First-principles data

When a regular As-As bond near the Al2O3/As-terminated GaAs(001) interface (1.0 Å into the GaAs from interface 1, the upper As-terminated (001) face of GaAs against Al2O3, total charge +1, reaction: among the atoms of As-H-As, a step that breaks As-As and As-H and forms As-As and As-H) is calculated with r²SCAN + harmonic transition-state theory (remark: one path at one site in one model; a more direct path may be much lower; only H's modes are counted, with one too many at the saddle; no tunnelling; not checked against measurements), the kinetic isotope effect on the forward rate, hydrogen over deuterium (at 125 °C) is 1.2, the kinetic isotope effect on the forward rate, hydrogen over deuterium (at 400 °C) is 1.1, the kinetic isotope effect on the reverse rate, hydrogen over deuterium (at 125 °C) is 1.1 and the kinetic isotope effect on the reverse rate, hydrogen over deuterium (at 400 °C) is 1.1.